{"compound": "Hf3TaFe4", "space_group": "P4/mmm", "method": "HSE06", "electronic density of states near the Fermi level (within about 0.2 eV) [states/eV per atom]": 0.289, "spin polarization near E_F [%]": 41.69, "maximum local spin moment [Bohr magnetons]": 1.667}
{"compound": "V2W2Mo3", "space_group": "C2/m", "system": "(001) biaxial strain, ε = -0.75%", "method": "r2SCAN", "electronic density of states near the Fermi level (within about 0.2 eV) [states/eV per atom]": 0.485, "total energy per atom referenced to zero strain [meV atom⁻¹]": 2.492, "direction-averaged in-plane stress σ_ip (positive for tension) [GPa]": -3.497}
{"compound": "D03 Fe3Ge", "system": "spin-unpolarized", "method": "LDA", "electronic density of states near the Fermi level (within about 0.2 eV) [states/eV per atom]": 3.170, "average v_F [10⁵ m/s]": 1.018}
{"compound": "In3GaSb4", "space_group": "R-3m", "method": "LDA", "electronic density of states near the Fermi level (within about 0.2 eV) [states/eV per atom]": 0.638}
{"compound": "Ba2OsP2", "space_group": "I4/mmm", "method": "r2SCAN", "electronic density of states near the Fermi level (within about 0.2 eV) [states/eV per atom]": 0.470, "spin polarization near E_F [%]": -41.53, "maximum local spin moment [Bohr magnetons]": 0.366}
{"compound": "Zn2GaGe", "space_group": "Pmma", "method": "LDA", "electronic density of states near the Fermi level (within about 0.2 eV) [states/eV per atom]": 0.332}
{"compound": "ScAuPb5", "space_group": "P4/mmm", "method": "LDA", "electronic density of states near the Fermi level (within about 0.2 eV) [states/eV per atom]": 0.667}
{"compound": "YNi2Ge2", "space_group": "I4/mmm", "method": "r²SCAN+rVV10", "electronic density of states near the Fermi level (within about 0.2 eV) [states/eV per atom]": 0.630}
{"compound": "Ge3Si4C3", "space_group": "Cm", "system": "+1.5% equibiaxial strain in (100), other strain components zero", "method": "PBEsol", "electronic density of states near the Fermi level (within about 0.2 eV) [states/eV per atom]": 0.107, "total energy per atom referenced to zero strain [meV atom⁻¹]": 4.611, "direction-averaged in-plane stress σ_ip (positive for tension) [GPa]": 3.451}
{"compound": "Ni3Pd3InSn", "space_group": "Pm", "method": "vdW-DF2", "electronic density of states near the Fermi level (within about 0.2 eV) [states/eV per atom]": 0.713}
{"compound": "CaYB2S6", "space_group": "R-3", "system": "at p = 0.5 GPa", "method": "TM", "electronic density of states near the Fermi level (within about 0.2 eV) [states/eV per atom]": 0.714}
{"compound": "Fe2Se3 (ferric selenide)", "space_group": "R-3", "system": "in the Fe2S3 lattice", "method": "LDA", "electronic density of states near the Fermi level (within about 0.2 eV) [states/eV per atom]": 0.842}
{"compound": "SeTe", "space_group": "C2/m", "system": "(001) biaxial strain, ε = +2%", "method": "MN12-SX", "electronic density of states near the Fermi level (within about 0.2 eV) [states/eV per atom]": 0.243, "average v_F [10⁵ m/s]": 8.601}
{"compound": "BaCdPt", "space_group": "P4/nmm", "system": "(001) biaxial strain, ε = +2.4%", "method": "OFR2", "electronic density of states near the Fermi level (within about 0.2 eV) [states/eV per atom]": 0.271}
{"compound": "ordered Ta0.1Nb0.9", "space_group": "P4/mmm", "system": "+2% equibiaxial strain in (001), other strain components zero", "method": "rMS-RPBEl", "remark": "doubtful: the k-mesh, or the interpolation on it, may be too coarse", "electronic density of states near the Fermi level (within about 0.2 eV) [states/eV per atom]": 1.670}
{"compound": "Ba2AlBi5", "space_group": "I4mm", "method": "PBEsol", "electronic density of states near the Fermi level (within about 0.2 eV) [states/eV per atom]": 0.599, "G_Hill [GPa]": 16.44, "polycrystalline Young's modulus (Hill) [GPa]": 42.96, "elastic modulus C11 [GPa]": 72.77, "elastic modulus C12 [GPa]": 20.62, "elastic modulus C13 [GPa]": 28.13}
{"compound": "CaCuZn2Se4", "space_group": "I-42m", "system": "[110] axis strained by +2.4%, remaining dimensions unchanged", "method": "vdW-DF-C09", "remark": "doubtful: the average over energy may be far from the value at the Fermi level itself, and can even change the other way", "electronic density of states near the Fermi level (within about 0.2 eV) [states/eV per atom]": 0.981}
{"compound": "TiIr5", "space_group": "F-43m", "method": "vdW-DF-cx", "electronic density of states near the Fermi level (within about 0.2 eV) [states/eV per atom]": 1.512}
{"compound": "HfTaS2Se2", "space_group": "C2/m", "system": "-2.25% equibiaxial strain in (100), other strain components zero", "method": "HSE06+D3(BJ)", "electronic density of states near the Fermi level (within about 0.2 eV) [states/eV per atom]": 0.238}
{"compound": "Ti5Ta", "space_group": "P-62m", "system": "-2.4% strain applied along the [0001] axis", "method": "HSE06", "electronic density of states near the Fermi level (within about 0.2 eV) [states/eV per atom]": 0.896, "total energy per atom referenced to zero strain [meV atom⁻¹]": 6.138, "tension-positive uniaxial stress [GPa]": -4.738}
{"compound": "Ta3Ni", "space_group": "Pm-3n", "system": "in the Ta3Pd lattice", "method": "r2SCAN", "electronic density of states near the Fermi level (within about 0.2 eV) [states/eV per atom]": 0.979, "G_Hill [GPa]": 89.46, "polycrystalline Young's modulus (Hill) [GPa]": 227.8, "elastic modulus C11 [GPa]": 347.3, "elastic modulus C12 [GPa]": 77.43, "elastic modulus C44 [GPa]": 67.54}
{"compound": "Mg2Y3Ga", "space_group": "P-3m1", "method": "LDA", "electronic density of states near the Fermi level (within about 0.2 eV) [states/eV per atom]": 1.013}
{"compound": "CeNi2P2", "space_group": "I4/mmm", "system": "(100) biaxial strain, ε = -1.6%", "method": "r²SCAN-L", "remark": "doubtful: the average over energy may be far from the value at the Fermi level itself, and can even change the other way", "electronic density of states near the Fermi level (within about 0.2 eV) [states/eV per atom]": 1.006}
{"compound": "Co5NiGe4", "space_group": "Pm", "method": "BEEF-vdW", "electronic density of states near the Fermi level (within about 0.2 eV) [states/eV per atom]": 0.858, "spin polarization near E_F [%]": -18.27, "maximum local spin moment [Bohr magnetons]": 0.965}